Formula & Symmetry & Functional & Remark & Result \\
\hline
Na$_{2}$Te(110) on Ge(110) & - & r2SCAN+rVV10 with HSE06 band edges & - & valence offset (film less substrate) -1.94 eV; conduction offset (film less substrate) 0.106 eV \\
Pt(111) on WO3(010) (monoclinic tungsten trioxide structure) & - & r2SCAN+rVV10 & this method failed a lab check: a work of adhesion's change between two substrates & work of separation 0.610 J/m²; work of adhesion (at most twice the metal's surface energy) 0.614 J/m²; contact angle 135 degrees \\
1L-TiS$_{3}$ in contact with Au(111) & - & r2SCAN+rVV10 & - & unrelaxed work of separation 0.651 J/m²; spacing 2.81 Å; work function of the contact 5.28 eV; change of vacuum level on adding the sheet -0.284 eV \\
2D heterostructure PtTeSe/MoO$_{3}$ & - & r2SCAN+rVV10 & unreliable, as it has next to no gap & binding energy 11.2 meV/Å²; spacing 2.99 Å; interface dipole -1.14 eV \\
P42/mnm ZnSb2O6(100) on Fd-3m Ge(100) & - & r2SCAN+rVV10 with HSE06 band edges & - & valence offset (film less substrate) -2.68 eV; conduction offset (film less substrate) -0.537 eV \\
I-4 Cu2ZnSnSe4(100) on P4/nmm Bi2OS2(001) & - & r2SCAN+rVV10 with HSE06 band edges & - & valence offset (film less substrate) -0.0767 eV; conduction offset (film less substrate) -0.253 eV \\
Ba$_{2}$Nb$_{5}$O$_{9}$(001)/IrF$_{3}$(10-11) interface & - & r2SCAN+rVV10 & this method failed a lab check: work of separation & work of separation 2.98 J/m² \\
monolayer MoSSe (Se side down) on IrO2(110) & - & r2SCAN+rVV10 with HSE06 band edges & this method failed a lab check: a barrier's change between two contacts, against spectra & electron barrier 1.78 eV; hole barrier 0.168 eV \\
SrMg$_{2}$As$_{2}$(10-11) on cubic GeTe(100) & - & r2SCAN+rVV10 with HSE06 band edges & - & valence offset (film less substrate) -0.706 eV; conduction offset (film less substrate) 0.870 eV \\
Sn(110)/CoGa$_{3}$(100) interface & - & r2SCAN+rVV10 & - & shortest distance across 2.51 Å \\
PbTe(100)/BaHfN$_{2}$(001) interface & - & r2SCAN+rVV10 & - & work of separation 0.622 J/m²; shortest distance across 2.24 Å; interface dipole 1.78 eV \\
forsterite (Mg2SiO4) & Pnma & derived from HSE06 and from an estimate of the branch point (r2SCAN) & - & shifted height of the branch point above the conduction-band bottom -2.016 eV \\